Simulation summary

| formula | case | method | remark | stable charge across the gap of Ge [e] |
|---|---|---|---|---|
| interstitial H near the interface of pseudomorphic Ge on Si(001) | 4.1 Å into the Si from interface 1, bonded to 2 Si at charge +1, bonded to 1 Si at charge -1 | r2SCAN | one site in one model; shallow levels aren't counted | -1 |
| O-vacancy defect near the interface between HfO$_{2}$ and Ge(001) | 2.3 Å into the amorphous HfO2 from interface 2, the lower (001) face of Ge against HfO2, at a site bonded to 3 Hf | r2SCAN | one site in one model; shallow levels aren't counted; a lower structure may be missing | 2 |